1. BaAgGa (C2/m): r²SCAN volume-specific absorption cross-section σ_abs/V of a small sphere in H₂O (400–700 nm) 22 μm²/μm³, volume-specific absorption cross-section σ_abs/V of a small sphere in H₂O (700–1350 nm) 6.9 μm²/μm³
2. Ir₃Mo (Pmmn): r²SCAN volume-specific absorption cross-section σ_abs/V of a small sphere in H₂O (400–700 nm) 6.1 μm²/μm³, volume-specific absorption cross-section σ_abs/V of a small sphere in H₂O (700–1350 nm) 2.6 μm²/μm³
3. HfMn₄Sc (F4̄3m): r²SCAN volume-specific absorption cross-section σ_abs/V of a small sphere in H₂O (400–700 nm) 14 μm²/μm³, volume-specific absorption cross-section σ_abs/V of a small sphere in H₂O (700–1350 nm) 4.0 μm²/μm³
4. ordered Ba₀.₅Ca₀.₅Au₂Bi (R3̄m): r2SCAN+rVV10 volume-specific absorption cross-section σ_abs/V of a small sphere in H₂O (400–700 nm) 23 μm²/μm³, volume-specific absorption cross-section σ_abs/V of a small sphere in H₂O (700–1350 nm) 4.7 μm²/μm³